We ran HSE on YBi$_{3}$Se$_{6}$ (No. 148) and found that its calculated E$_{g}$ is 1.9 eV. We ran r2SCAN+U on karrooite (magnesium dititanate) and found that its relative weight of four-phonon processes in the scattering of heat-conducting phonons at room temperature (r2SCAN+U Boltzmann transport) is 6.8 %. We ran r2SCAN+rVV10 on PbZrO4 (P2/c) and found that its V/N is 13 Å3/atom. We ran r²SCAN on ferrous pseudobrookite (iron dititanate) and found that its K$_{0}$ is 189 GPa. When Zn2Sn2Sb3P (C2) (temperature: 900, bands: hse06, carriers: electrons, doping: 19) is calculated with phonons at Γ and the response to a field (r2SCAN+rVV10), the total (electronic + ionic) dielectric constant passed to AMSET is 17.6 and the effective polar optical phonon energy is 26 meV. We ran r²SCAN on UFeSi (No. 62) and found that its D$_{calc}$ is 10.77 g/cm³, its energy above the convex hull of competing phases is -2 meV atom⁻¹, its E$_{coh}$ is 5.29 eV/atom and its density of states at the Fermi level is 0.74 per eV per atom. When Sm$_{2}$TlTe (No. 225) is calculated with HSE, the V/N is 29 Å3/atom. We ran r²SCAN on ScHf$_{5}$N$_{6}$ (No. 12) and found that its K$_{0}$ is 271 GPa. We ran r²SCAN on Ti$_{3}$S (No. 63) and found that its D$_{calc}$ is 4.86 g/cm³, its energy above the convex hull of competing phases is -13 meV atom⁻¹, its E$_{coh}$ is 5.17 eV/atom and its density of states at the Fermi level is 0.64 per eV per atom. When Ba$_{4}$Ti$_{3}$O$_{10}$ (No. 42) is calculated with r2SCANh, the calculated E$_{g}$ is 3.6 eV. When Al$_{2}$BiAs (No. 115) is calculated with r2SCAN+rVV10, the shear modulus G is 34 GPa and the Young's modulus is 85 GPa. We ran phonons alone in PBEsol, with the spins held in order, at 300 K on Fe$_{3}$B$_{2}$ (No. 127) and found that its electronic mean free path ℓ (300 K, phonon scattering only) is 3.2 nm and its electron-phonon resistivity ρ$_{e}$-ph at room temperature is 34.28 μΩ cm.